## NiCo3B2 [Pma2, no. 28], (011) facet
DFT-r2SCAN results
surface energy σ: 2.83 J m-2

## Ni2TcNb5B6 [Cm, no. 8], (20-1) facet, ISPIN = 1
DFT-r2SCAN results
surface energy σ: 3.19 J m-2

## Be2Mn2Al3Rh5Se16 [P2/m], (101) surface
DFT-r2SCAN results
remark: may be polar
surface energy σ: 0.72 J m-2

## Ca2MgC3O9 [Cc, no. 9], (11-1) facet
DFT-r2SCAN results
surface energy σ: 0.79 J m-2

## Al4La4Ge6Si12O13 [Immm, no. 71], (101) facet
DFT-r2SCAN results
remark: may be polar
surface energy σ: 1.62 J m-2

## LaBa2As2Cl [P-3m1, no. 164], (01-13) facet
DFT-PBEsol results
surface energy σ: 0.42 J m-2

## Na4SnO4 (sodium orthostannate) [P-1, no. 2], (110) facet
DFT-r2SCAN results
surface energy σ: 0.59 J m-2

## Be4Ac3SmO10 [P1, no. 1], (101) facet
DFT-r2SCAN results
surface energy σ: 1.22 J m-2

## AuSrBaSb [P4/nmm, no. 129], (201) facet
DFT-r2SCAN results
surface energy σ: 0.51 J m-2

## ZnSi2Te [R3m, no. 160], (01-15) facet
r²SCAN+rVV10 results
remark: may be polar
surface energy σ: 0.83 J m-2

## (C2H6)(CH4)(HCl)2(PCl2F) [P1, no. 1], (010) facet
r²SCAN+rVV10 results
surface energy σ: 0.07 J m-2

## Mn2AgLaSr3O9 [P321, no. 150], (11-20) facet
DFT-r2SCAN results
remark: may be polar
surface energy σ: 0.98 J m-2

## TlGeTe2 [P21/c, no. 14], (100) facet
r²SCAN+rVV10 results
surface energy σ: 0.24 J m-2

## FeMgLuO4 [R3m, no. 160], (11-20) facet
r²SCAN+U results
surface energy σ: 1.34 J m-2

## stannite ZnCu2SiTe4, (102) facet
DFT-r2SCAN results
surface energy σ: 0.40 J m-2

## PbZn6Nd2Ge2 [Amm2, no. 38], (131) facet
DFT-r2SCAN results
surface energy σ: 0.82 J m-2

## AgBaNa [Cmcm, no. 63], (170) facet
DFT-r2SCAN results
surface energy σ: 0.36 J m-2

## Hf2TiN3 [I4/mmm], (110) surface
DFT-r2SCAN results
surface energy σ: 1.60 J m-2

## CdCe2N2Se2 [P42/nmc, no. 137], (001) facet
DFT-r2SCAN results
remark: may be polar
surface energy σ: 1.57 J m-2

## Ag2Ti2VO6(PO4) [Pna21], (100) surface
r²SCAN+rVV10 results
surface energy σ: 0.97 J m-2

## YSiBrF4 [P21/m], (201) surface
DFT-r2SCAN results
surface energy σ: 0.40 J m-2

## Zn2MgLu [Fm-3m, no. 225], (111) facet
DFT-r2SCAN results
surface energy σ: 1.41 J m-2

## zinc-blende cadmium(II) selenide [F-43m, no. 216], (110) facet
DFT-r2SCAN results
surface energy σ: 0.37 J m-2

## ScTiOs2 [Fm-3m], (110) surface
DFT-PBEsol results
surface energy σ: 2.63 J m-2

## HgCu2SiSe3S [Cm, no. 8], (001) facet
DFT-r2SCAN results
surface energy σ: 0.30 J m-2

## ZnYSi [P63/mmc, no. 194], (10-12) facet
DFT-r2SCAN results
surface energy σ: 1.25 J m-2

## YGe2Si6O [R-3m, no. 166], (01-15) facet
DFT-r2SCAN results
surface energy σ: 1.44 J m-2

## Sn2ZrSe4 [Pbam, no. 55], (110) facet
r²SCAN+rVV10 results
surface energy σ: 0.19 J m-2

## SrSn3O4 [P-62c], (11-20) surface
DFT-r2SCAN results
surface energy σ: 0.47 J m-2

## Ti2KCs5O7 [P21, no. 4], (011) facet
DFT-r2SCAN results
surface energy σ: 0.34 J m-2

## AlFe5Si4 [P4/mmm, no. 123], (112) facet, ISPIN = 1
DFT-r2SCAN results
surface energy σ: 2.63 J m-2

## Nb5Si3 (pentaniobium trisilicide) [I4/mcm, no. 140], (211) facet
DFT-r2SCAN results
surface energy σ: 2.63 J m-2